We ran GGA-PBE on Hf2GeO6 (Immm, no. 71) and found that its D_calc is 9.273 g cm⁻³, its average nearest-neighbor distance is 2.138 Å, its lattice parameter a is 3.520 Å, its lattice constant b is 5.012 Å, its lattice parameter c is 10.67 Å and its average nearest-neighbor distance at the 8-coordinate Ge site is 2.128 Å.
We ran GGA-PBEsol on cubic KCdF3 (Pm-3m) and found that its D_calc is 4.120 g cm⁻³, its average nearest-neighbor distance is 2.372 Å, its lattice parameter a is 4.380 Å and its average nearest-neighbor distance at the 6-coordinate Cd site is 2.190 Å.
We ran GGA-PBEsol on vacancy-ordered double perovskite caesium hexachloroplatinate ((001) biaxial strain, ε = -1.5%) and found that its D_calc is 4.297 g cm⁻³, its average nearest-neighbor distance is 2.597 Å, its minimum distance from Cl to its nearest neighbors is 2.322 Å, its longest Cl–X distance (X = first-shell neighbor) is 2.322 Å and its (001) out-of-plane strain is 1.251 %. In the lab, unstrained Cs2PtCl6 (Fm-3m) shows a density of 4.197 g/cm³.
When ZrCo2 (Fd-3m, no. 227) is calculated with GGA-PBEsol, the D_calc is 8.839 g cm⁻³, the average nearest-neighbor distance is 2.542 Å, the lattice parameter a is 6.799 Å and the average nearest-neighbor distance at the 6-coordinate Co site is 2.404 Å. Measurements on it find a density of 8.46 g/cm³ and a = 6.935 Å (MgCu2 type).
When YAH (yttrium monoaluminate) is calculated with GGA-PBEsol, the D_calc is 4.665 g cm⁻³, the average nearest-neighbor distance is 1.931 Å, the lattice parameter a is 3.444 Å, the lattice parameter c is 11.36 Å and the average nearest-neighbor distance at the 6-coordinate Y site is 2.240 Å. Experimentally, YAlO3 (P63/mmc) has a = 3.678, c = 10.52 Å (hexagonal). Experimentally, YAlO3 (orthorhombic, Pnma) has a density of 5.35 g/cm³ (single crystal, undoped).
When Pb4C3Ge (P-43m) is calculated with GGA-PBE, the D_calc is 8.727 g cm⁻³, the average nearest-neighbor distance is 2.413 Å, the lattice parameter a is 5.629 Å and the average nearest-neighbor distance at the 4-coordinate Pb site is 2.442 Å.
When Ba3HfSn2O9 (P4/mmm) is calculated with r²SCAN, the D_calc is 7.554 g cm⁻³, the average nearest-neighbor distance is 2.240 Å, the lattice parameter a is 4.151 Å, the lattice parameter c is 12.40 Å and the average nearest-neighbor distance at the 4-coordinate Sn site is 2.069 Å.
We ran LDA on Mn6GaAgN2 (Fm-3m) and found that its D_calc is 8.672 g cm⁻³, its average nearest-neighbor distance is 2.011 Å, its lattice parameter a is 7.429 Å and its average nearest-neighbor distance at the 12-coordinate Ag site is 2.626 Å.
When ordered W0.5Mo0.5Se3 (P4mm, no. 99) is calculated with GGA-PBEsol, the D_calc is 4.746 g cm⁻³, the average nearest-neighbor distance is 2.335 Å, the lattice parameter a is 6.616 Å, the lattice parameter c is 6.023 Å and the mean radius of the first coordination shell around the selenium site is 2.390 Å.
We ran GGA-PBEsol on Ba3ZrSn2O9 (P-3m1, no. 164) and found that its D_calc is 6.842 g cm⁻³, its average nearest-neighbor distance is 2.241 Å, its lattice parameter a is 5.871 Å, its lattice parameter c is 7.192 Å and its average nearest-neighbor distance at the 6-coordinate Sn site is 2.072 Å.
When Ni6PSn2 (P-62m, no. 189) is calculated with GGA-PBE, the D_calc is 8.482 g cm⁻³, the average nearest-neighbor distance is 2.343 Å, the lattice parameter a is 6.518 Å, the lattice parameter c is 3.301 Å and the average nearest-neighbor distance at the 9-coordinate P site is 2.274 Å.
We ran GGA-PBEsol on CdZn3O4 (P3m1) and found that its D_calc is 6.018 g cm⁻³, its average nearest-neighbor distance is 2.002 Å, its lattice parameter a is 3.300 Å, its lattice parameter c is 21.80 Å and its average nearest-neighbor distance at the 4-coordinate Cd site is 2.160 Å.
We ran GGA-PBE on LuCo3P2 (P6/mmm, no. 191) and found that its D_calc is 8.899 g cm⁻³, its average nearest-neighbor distance is 2.374 Å, its lattice parameter a is 5.094 Å, its lattice parameter c is 3.435 Å and its average nearest-neighbor distance at the 18-coordinate Lu site is 3.028 Å.
We ran GGA-PBE on CoPdSi2 (P21) and found that its D_calc is 7.310 g cm⁻³, its average nearest-neighbor distance is 2.400 Å, its lattice parameter a is 4.641 Å, its lattice constant b is 4.663 Å, its lattice parameter c is 4.653 Å and its angle β between the conventional lattice vectors a and c is 91.86 °.
When NiTa2 (Fm-3m) (+0.8% uniaxial strain along [001]) is calculated with GGA-PBEsol, the D_calc is 13.67 g cm⁻³, the average nearest-neighbor distance is 2.550 Å, the minimum distance from Ta to its nearest neighbors is 2.550 Å, the longest Ta–X distance (X = first-shell neighbor) is 2.550 Å and the average lateral strain is -0.290 %.
We ran r²SCAN on Ga2B3N4As (Imm2) and found that its D_calc is 5.312 g cm⁻³, its average nearest-neighbor distance is 1.788 Å, its lattice parameter a is 2.961 Å, its lattice constant b is 2.969 Å, its lattice parameter c is 21.54 Å and its mean radius of the first coordination shell around the boron site is 1.700 Å.
When ordered CaZr0.5Ti0.5O3 (Pmm2, no. 25) is calculated with GGA-PBEsol, the D_calc is 4.016 g cm⁻³, the average nearest-neighbor distance is 2.000 Å, the lattice parameter a is 3.904 Å, the lattice constant b is 7.763 Å, the lattice parameter c is 4.301 Å and the average nearest-neighbor distance at the 8-coordinate Ca site is 2.603 Å.
We ran GGA-PBE on Ga4PAs2Sb (Pm) and found that its D_calc is 4.923 g cm⁻³, its average nearest-neighbor distance is 2.470 Å, its lattice parameter a is 7.116 Å, its lattice constant b is 4.104 Å, its lattice parameter c is 7.122 Å and its angle β between the conventional lattice vectors a and c is 109.5 °.
When Ga2AlN3 (Immm, no. 71) is calculated with GGA-PBEsol, the D_calc is 6.376 g cm⁻³, the average nearest-neighbor distance is 2.066 Å, the lattice parameter a is 2.947 Å, the lattice constant b is 4.166 Å, the lattice parameter c is 8.844 Å and the average nearest-neighbor distance at the 6-coordinate Ga site is 2.096 Å.
When CdSiNCl (P3m1, no. 156) is calculated with rev-vdW-DF2, the D_calc is 4.378 g cm⁻³, the average nearest-neighbor distance is 2.101 Å, the lattice parameter a is 3.156 Å, the lattice parameter c is 16.70 Å and the mean radius of the first coordination shell around the nitrogen site is 1.996 Å.
When CdHgZnTe3 (Cc, no. 9) is calculated with GGA-PBE, the D_calc is 6.237 g cm⁻³, the average nearest-neighbor distance is 2.737 Å, the lattice parameter a is 7.929 Å, the lattice constant b is 13.70 Å, the lattice parameter c is 7.931 Å and the angle β between the conventional lattice vectors a and c is 109.8 °.
We ran GGA-PBEsol on sulphur (P3221, no. 154) and found that its D_calc is 2.205 g cm⁻³, its average nearest-neighbor distance is 2.078 Å, its lattice parameter c is 4.406 Å and its average nearest-neighbor distance at the 2-coordinate S site is 2.078 Å. When S (S8 molecular solid, Fddd) is measured, the density is 2.07 g/cm³ (298 K).
When TiO (P-6m2) is calculated with GGA-PBEsol, the D_calc is 5.619 g cm⁻³, the average nearest-neighbor distance is 2.134 Å, the lattice parameter a is 2.791 Å, the lattice parameter c is 2.797 Å and the minimum nearest-neighbour distance for Ti is 2.134 Å. Measurements on TiO (phase not stated) find a density of 4.9 g/cm³.
When RhCoAl2 (P4/mmm) is calculated with GGA-PBEsol, the D_calc is 7.330 g cm⁻³, the average nearest-neighbor distance is 2.492 Å, the lattice parameter a is 2.909 Å, the lattice parameter c is 5.779 Å and the average nearest-neighbor distance at the 8-coordinate Co site is 2.470 Å.